| Crystal | System | Functional | Remark | E⁰ vs. standard hydrogen electrode [V] |
|---|---|---|---|---|
| the aqueous half-reaction [Cu(HO2)(H2O)5]²⁺ + e⁻ ⇌ [Cu(HO2)(H2O)4]⁺ + H2O | ligand, in any protonation state: peroxide | ωB97M-V/C-PCM//B3LYP-D4 with no outer waters and a literature proton hydration energy | the same calculation in ωB97M-V/SMD missed its lab check; a ligand is largely a radical, so the oxidation state is only formal | 1.69 |
| cathodic half-reaction [Cu(C3H6NO2)(H2O)4]⁺ + e⁻ → [Cu(C3H6NO2)(H2O)] + 3 H2O in aqueous medium | ligand, in any protonation state: β-alaninate | PBE0-D3(BJ)/SMD//B3LYP-D4 with 12 explicit outer waters | the method's mean absolute error on like measurements is 0.19 V | 0.15 |